With PET-MAD-S 1.6 (machine-learned potential), we obtain for potassium hexachlorostannate (#164) a C11 of 36.90 GPa, a C12 of 11.22 GPa, a C13 of 3.29 GPa, a C33 of 14.11 GPa, a C44 of -1.82 GPa and an ω_max(Γ) of the simulation cell of 305.6 1/cm.

Calculations on HgCN2 (R-3m) with vdW-DF2 yield a C11 of 69.47 GPa, a C12 of 49.67 GPa, a C13 of 49.68 GPa, a C33 of 152.0 GPa and a C44 of 5.41 GPa.